{"formula": "clean amorphous InGaZnO4 surface", "case": "C atom (bonded to 3 H and C; one of 2 alike) of intact adsorbed ZnEt2, coverage 0.86 × 10¹⁴ cm⁻²", "xc": "HSE06 ΔSCF on r2SCAN+rVV10 geometries", "remark": "not checked against measurements; one small patch, and a learned potential made the glass; at best metastable, as a reacted form is lower", "core-level C 1s binding-energy shift (relative to C bonded to 3 H and C in gaseous ZnEt2) [eV]": -0.18}
{"formula": "OH/H-terminated Si(100)-(2×1) (one of each per dimer, all OH on the same side of the dimer row)", "case": "C atom (bonded to 2 H, C and Ga; one of 3 alike) of intact adsorbed GaEt3, coverage 0.85 × 10¹⁴ cm⁻²", "xc": "PBEsol ΔSCF on r2SCAN+rVV10 geometries", "remark": "not checked against measurements", "core-level C 1s binding-energy shift (relative to C bonded to 2 H, C and Ga in gaseous GaEt3) [eV]": -1.95}